Calculated properties

Compound  Case  Method  Remark  log10(k/s⁻¹) from the adsorbed state at 300 °C  log10(k/s⁻¹) from the adsorbed state at 400 °C
α-cristobalite SiO$_2$(101) slab with 4.9 single Si–OH groups per square nanometer of surface  reaction O-H* + SnCl4 → O-SnCl3* + HCl (first ligand exchange), in-plane supercell area of 1.63 nm²  transition-state theory on rev-vdW-DF2//r2SCAN+rVV10  r2SCAN+rVV10 missed its lab check on barriers; the products lie above the transition state  5.0  6.1